Calculated properties

La2Co2PbGe3Si2 in Ima2
functional: DFT (LDA)
remark: doubtful: it includes the strain energy of another functional's geometry
total energy with respect to the C2-ordered phase: -4.489 meV per atom

Al$_2$Ag$_2$STe$_3$ in P1, #1, ordering with P1 symmetry, 50% of pairs unlike
functional: DFT (LDA)
remark: doubtful: it includes the strain energy of another functional's geometry
total energy with respect to the C2-ordered phase: 0.079 meV per atom

Cd$_2$Mg$_2$TeSe$_3$ in Pm, #6
functional: WC
remark: doubtful: it includes the strain energy of another functional's geometry
total energy with respect to the C2-ordered phase: 0.530 meV per atom

As$_2$SO$_2$ in P1, #1, ordering with P1 symmetry, 67% of pairs unlike
functional: SevenNet-l3i5+D3(BJ) (machine-learned potential)
total energy with respect to the C2-ordered phase: -5.776 meV per atom

Mg$_2$Ge$_2$P$_3$As in Amm2, #38, ordering with P1 symmetry, 50% of pairs unlike
functional: DFT (LDA)
remark: doubtful: it includes the strain energy of another functional's geometry
total energy with respect to the C2-ordered phase: 114.6 meV per atom

SrAu2GeS2Se2 in P21212, P21212 order with 54% unlike pairs
functional: WC
remark: doubtful: it includes the strain energy of another functional's geometry
total energy with respect to the C2-ordered phase: -1.385 meV per atom

Al$_2$Li$_2$SeS$_3$ in Fmm2, #42, ordering with P1 symmetry, 67% of pairs unlike
functional: SG4
remark: doubtful: it includes the strain energy of another functional's geometry
total energy with respect to the C2-ordered phase: 20.48 meV per atom

Zn$_2$Si$_2$PSb$_2$As in P1, #1, ordering with P1 symmetry, 50% of pairs unlike
functional: DFT-PBEsol
total energy with respect to the C2-ordered phase: -2.899 meV per atom